| Crystal | Case | Functional | Remark | Calculated doping-induced change in the separation of the host-like conduction and valence band edges [eV] |
|---|---|---|---|---|
| Sc-substituted InP (F-43m, 1.56% Sc occupancy on the In site, 3.1×10²⁰ cm⁻³) | periodic array of neutral dopants, at the undoped r2SCAN+rVV10 lattice, no spin-orbit coupling | LAK on r2SCAN geometries | the same calculation in HSE06 missed its lab check | 0.058 |
| 2H-MoSe2 (space group P63/mmc) with S replacing 2.08% of the Se atoms (6.7×10²⁰ cm⁻³) | bulk layered crystal, periodic array of neutral dopants, at the undoped r2SCAN+rVV10 lattice, no spin-orbit coupling | HSE06 on r2SCAN+rVV10 geometries | this method missed its lab check | 0.003 |
| Ti-substituted Ge (Fd-3m, dopant site fraction 3.12%, dopant density 1.4×10²¹ cm⁻³) | periodic array of neutral dopants, at the undoped r2SCAN lattice, no spin-orbit coupling, conduction band edge taken at L | TASK on r2SCAN geometries | the same calculation in HSE06 missed its lab check; other states lie between the host-like edges; the band edge that is followed isn't the host's outermost in this method | 0.410 |
| 2H-MoSe2 (space group P63/mmc) with Hf replacing 4.17% of the Mo atoms (6.7×10²⁰ cm⁻³) | bulk layered crystal, periodic array of neutral dopants, at the undoped r2SCAN+rVV10 lattice, no spin-orbit coupling | LAK on r2SCAN+rVV10 geometries | the same calculation in HSE06 missed its lab check; its carriers are neither clearly free nor bound | -0.072 |
| Ca-substituted InAs (F-43m, 1.56% Ca occupancy on the In site, 2.8×10²⁰ cm⁻³) | periodic array of neutral dopants, at the undoped r2SCAN+rVV10 lattice, no spin-orbit coupling | LAK on r2SCAN geometries | the same calculation in HSE06 missed its lab check | 0.038 |
| GaN (P63mc) with Y on 2.78% of the Ga sites (1.2×10²¹ cm⁻³) | periodic array of neutral dopants, at the undoped r2SCAN lattice, no spin-orbit coupling | TASK on r2SCAN geometries | the same calculation in HSE06 missed its lab check | 0.094 |
| BP (F-43m) with Be on 1.56% of the B sites (6.7×10²⁰ cm⁻³) | periodic array of neutral dopants, at the undoped r2SCAN lattice, no spin-orbit coupling | LAK on r2SCAN geometries | the same calculation in HSE06 missed its lab check | -0.069 |
| R3m-structured InGaZnO4 with 4.9×10²⁰ Zr atoms per cubic centimeter in place of 4% of its In atoms | crystal with Ga and Zn in separate layers, periodic array of neutral dopants, at the undoped r2SCAN lattice, no spin-orbit coupling | TASK on r2SCAN geometries | the same calculation in HSE06 missed its lab check | 0.013 |
| Sc-substituted InP (F-43m, 3.12% Sc occupancy on the In site, 6.1×10²⁰ cm⁻³) | periodic array of neutral dopants, at the undoped r2SCAN+rVV10 lattice, no spin-orbit coupling | TASK on r2SCAN geometries | the same calculation in HSE06 missed its lab check | 0.128 |
| F-43m GaSb with [Sn_Ga] = 1.1×10²¹ cm⁻³ (6.25% of Ga sites) | periodic array of neutral dopants, at the undoped r2SCAN+rVV10 lattice, no spin-orbit coupling | r²SCAN | the same calculation in HSE06 missed its lab check | -0.018 |
| BAs (F-43m) with Se on 3.12% of the As sites (1.1×10²¹ cm⁻³) | periodic array of neutral dopants, at the undoped r2SCAN lattice, no spin-orbit coupling | HSE06 on r2SCAN geometries | this method missed its lab check | -0.037 |
| Hf-substituted InAs (F-43m, 3.12% Hf occupancy on the In site, 5.6×10²⁰ cm⁻³) | periodic array of neutral dopants, at the undoped r2SCAN+rVV10 lattice, no spin-orbit coupling | r²SCAN | the same calculation in HSE06 missed its lab check; dopant states pin the Fermi level, so the carrier count is an estimate | 0.182 |